First-principles data

compound; symmetry; system; method; remark; result
adsorbed Al(CH₃)₂Cl on Al-terminated Al₃Ta(110); -; -; rev-vdW-DF2; -; "shortest Al_ads–Al_surf distance 2.69 Å; d(Al_ads–Ta_surf), shortest 2.79 Å; d(C_ads–Al_surf), shortest 2.16 Å; d(Cl_ads–Al_surf), shortest 2.41 Å; longest aluminum-carbon bond length in the adsorbate 2.29 Å; internal Al-Cl bond length of the adsorbate 2.37 Å"
In-Zn-O in the amorphous phase (In:Zn at. ratio 1:3); -; "O atom (bonded to 1 In and 4 Zn; 2.64 Å from the defect) at an O vacancy holding one H (charge -1; as H on metal; the missing O was bonded to 2 In and 2 Zn; nearest metals Zn at 1.8 Å, In at 2.0 Å, In at 2.3 Å, Zn at 2.4 Å and Zn at 3.3 Å)"; r²SCAN; "not checked against measurements; a learned potential made the glass; it may ionize in a larger cell; metals trap two of the electrons, and in HSE06 such forms are almost never as stable as charge +1; without the cell's charged background, about 0.2 eV higher per unit of positive charge; with the core hole its sign may differ"; "initial-state contribution to the O 1s binding energy shift from the average over O atoms in the defect-free film -0.16 eV; O 1s binding energy shift without final-state effects, relative to the same atom in the absence of the defect -0.03 eV"
amorphous mixed oxide of indium, gallium and zinc in the atomic proportions 3:1:2; -; "O atom (neighbours In at 2.12 Å (which has 4 O), In at 2.17 Å (5 O), Zn at 2.18 Å (4 O), In at 2.22 Å (5 O); 2.54 Å from the defect) at interstitial H (charge -1; as H on metal; nearest metals Zn at 1.8 Å, In at 1.8 Å, Ga at 2.3 Å, Zn at 2.6 Å and In at 3.5 Å)"; r2SCAN ΔSCF; "not checked against measurements; a learned potential made the glass; usually not the lowest form at this charge; without the cell's charged background, about 0.2 eV higher per unit of positive charge"; O 1s core-level binding energy shift relative to the O average in the defect-free film -0.27 eV
cubic In₄AsP₃; P4̄3m, No. 215; point defect O_P, alloy with an ordered atomic arrangement; r2SCAN+rVV10 with HSE06 band edges; "a charge may not be stable; such peaks were too low in GaN; this method missed its lab check on levels"; photoluminescence peak energy for radiative recombination of a valence-band hole with the defect in charge state 0 0.80 eV
gas-phase dissociative ionization e⁻ + HfCpBr3 → HfCpBr2⁺ + Br + 2 e⁻; -; -; B2GP-PLYP-D3(BJ)//ωB97X-D3(BJ); not checked against measurements; thermochemical threshold Eth(0 K) 11.10 eV
regular Al-O bond near the a-Al₂O₃/a-In₃GaZn₂O₈ interface; -; 0.0 Å into the amorphous Al2O3 from interface 1, total charge 0, reaction: among the atoms of Al-O + H2, a step that breaks In-O, In-O, Zn-O, O-Al, O-Al, Al-O and H-H and forms Ga-H, Ga-O, In-H, Zn-O, Zn-O, O-Al, O-H and Al-O; r2SCAN+rVV10; "one path at one site in one model; may include a change elsewhere in the stack; not checked against measurements"; "EIS relative to neutral site + H₂(g) 0.53 eV; relative energy of the final state (zero: separated neutral site and H₂ gas molecule) 0.88 eV"
AbC AcB-stacked antiparallel bilayer SnSe₂; -; stacking read from the bottom up, capitals denote anions, perpendicular displacement field D/ε0, positive from bottom to top, ions clamped; r2SCAN+rVV10; not checked against measurements; "theoretical band gap under an applied electric field of -2 V/nm 0.854 eV; theoretical band gap under an applied electric field of -1 V/nm 0.917 eV; theoretical band gap under an applied electric field of -0.4 V/nm 0.946 eV; theoretical band gap under an applied electric field of 0 V/nm 0.957 eV; theoretical band gap under an applied electric field of 0.4 V/nm 0.962 eV; theoretical band gap under an applied electric field of 1 V/nm 0.954 eV"
gas-phase ion-pair formation e⁻ + SiF3(NHMe) → SiF2(NHMe)⁺ + F⁻ + e⁻; -; -; PBE0-D3(BJ)//ωB97X-D3(BJ); not checked against measurements; thermochemical threshold Eth(0 K) 10.90 eV
an O vacancy with added 2 H near the interface of amorphous Al2O3 on β-Ga2O3(-201); -; 1.1 Å into the β-Ga2O3 from interface 1; r²SCAN; "one site in one model; a metastable level in HSE06; the passivant doesn't stay bonded at the defect; includes a wider rearrangement of the stack; the same calculation in HSE06 missed its lab check"; "(+4/+3) charge transition level above the VBM of β-Ga₂O₃ 1.78 eV; (+3/+2) charge transition level above the VBM of β-Ga₂O₃ 1.31 eV"
Pca2₁ Hf₀.₅Zr₀.₅O₂; -; coherent with the (111) plane of the polar phase at +2% biaxial strain, in its own most stable orientation, one SQS supercell (Hf₁₆Zr₁₆O₆₄); r2SCAN+rVV10; not checked against measurements; theoretical band gap 4.52 eV
gas-phase dissociative electron attachment e⁻ + AgCl(PMe3) → AgCl⁻ + PMe3; -; -; r2SCAN-D4//ωB97X-D3(BJ); not checked against measurements; thermochemical threshold Eth(0 K) 0.40 eV
gas-phase reaction Ru(C2H5)Cp(CO)2 + SiH(NH2)3 → RuHCp(CO)2 + Si(NH2)3(CH2CH3); -; "second reactant: a molecular model of a hydride on nitride; surface modeled: silicon nitride"; ωB97X-D3(BJ); -; "entropy of reaction at 298 K and 1 bar 9.5 J/(mol K); change in zero-point energy on reaction -1.8 kJ mol⁻¹"